First-principles data

Task: estimate the harmonic transition-state theory on r2SCAN+rVV10//rev-vdW-DF2 result for the dissociation of adsorbed CH<sub>2</sub>NH into adsorbed CH<sub>2</sub> and NH on the Al-terminated NiAl(100) surface (remark: the same calculation in rev-vdW-DF2 missed its lab check on barriers).
Answer: log10 of the rate constant of the forward reaction in s⁻¹ at 200 °C -1.6, log10 of the rate constant of the forward reaction in s⁻¹ at 300 °C 1.1, log10 of the rate constant of the forward reaction in s⁻¹ at 400 °C 3.1, log10 of the reverse rate constant in s⁻¹ at 300 °C, per site at unit coverages -3.0 and log10 of the fraction of gas-phase collisions with the surface that lead to reaction at 300 °C 0.0